Calculated properties

With PET-OMat-S+D3(BJ) (machine-learned potential), we obtain for P substituting for S (site 2 of 2) in Mo2S2SeTe (P3m1) (1 in 8) a substitution energy E_sub of 1.47 eV.
With SevenNet-l3i5 (machine-learned potential), we obtain for the point defect F_O (4-fold site) in HInO2 (Pmn21) (1 in 16) a substitution energy E_sub of -0.57 eV.